compound, symmetry, functional, G-modulus [GPa], Young's modulus E [GPa], measured
HfBaSeS2, "P2_12_12_1, no. 19", r²SCAN+rVV10, 37, 96, -
AgNiF3, Pnma, r²SCAN+U, 26, 73, -
TaN, P-6m2, r²SCAN, 254, 618, TaN (hexagonal): Young's modulus 590 GPa
YCu, I41/amd, r²SCAN, 14.9, 41.7, -
Mg14AlCr3O48C14, "R3, no. 146", r²SCAN, 74, 185, -
V2LuCaO6, "P2_1, no. 4", r²SCAN+U, 100, 256, -
Li2MnSiO6, "P2_1/m, no. 11", r²SCAN, 75, 191, -
Ru3Mn, "P6_3/mmc, no. 194", r²SCAN, 132, 333, -
Cu2SnS3, Cc, r²SCAN+rVV10, 29, 77, -
antiperovskite Rb3AuO, Pm-3m, r²SCAN, 10, 26, -
Na2S4O6·2H2O, "C2, no. 5", r²SCAN+rVV10, 11, 29, -
YFeInO4, Cm, r²SCAN+U, 44, 119, -